DFT results

LaCa3Ge4 (No. 25) was studied in a search for other structures (r2SCAN, from learned potentials' guesses), where its energy of the lowest competing structure found in a search relative to this crystal equals 2 meV per atom.
V2LaB6 (No. 71) was studied in a search for other structures (r2SCAN, from learned potentials' guesses), where its energy of the lowest competing structure found in a search relative to this crystal equals 56 meV per atom.
PbZnP8 (No. 129) was studied in a search for other structures (r2SCAN, from learned potentials' guesses), where its energy of the lowest competing structure found in a search relative to this crystal equals 33 meV per atom.
Within a search for other structures (r2SCAN, from learned potentials' guesses), TiBe2O4 (No. 64) is found to have an energy of the lowest competing structure found in a search relative to this crystal of -93 meV per atom.
half-Heusler SnCuMg was studied in a search for other structures (r2SCAN+rVV10, from learned potentials' guesses), where its energy of the lowest competing structure found in a search relative to this crystal equals 53 meV per atom.
Within a search for other structures (r2SCAN+U, from learned potentials' guesses), MoHfLi2O6 (No. 146) is found to have an energy of the lowest competing structure found in a search relative to this crystal of -42 meV per atom.
Within a search for other structures (r2SCAN+rVV10, from learned potentials' guesses), Ir2ZnTe4 (No. 227) is found to have an energy of the lowest competing structure found in a search relative to this crystal of 58 meV per atom.